Calculated properties

Q: What does hybrid DFT (HSE06) give for MgPbSnTe3 [P3m1]?
A: The computed band gap is 0.40 eV.

Task: estimate the r2SCAN+D3(BJ) result for WHfS2Te2 [P-3m1, trigonal] (pressure: 4.5 GPa).
Answer: computed band gap 0.00 eV

Task: estimate the WC result for anti-ThCr2Si2-type Dy2BiO2.
Answer: computed band gap 0.00 eV
When it is measured, the band gap is 0 eV (ThCr2Si2 type, a metal, no gap).

Task: estimate the PBEsol+D3(BJ) result for MgCd3Zn2Se6 [Cm, monoclinic] ((001) plane strained biaxially by -1.5%).
Answer: computed band gap 0.99 eV

Task: estimate the hybrid DFT (HSE06) result for Ba3SSe2 [Immm, orthorhombic] (sheared by +3% between the [001] and [100] axes).
Answer: computed band gap 2.87 eV

Q: What does TASK give for Ca2Ga2O5 [Ima2]?
A: The computed band gap is 4.01 eV.

Task: estimate the SCAN+rVV10 result for Lu2AlSi2 [Immm, orthorhombic].
Answer: computed band gap 0.00 eV

Q: What does r2SCAN+D3(BJ) give for BiIn5S2Te7 [Cm, monoclinic] (fixed BiSb5S2Te7 cell)?
A: The computed band gap is 0.51 eV.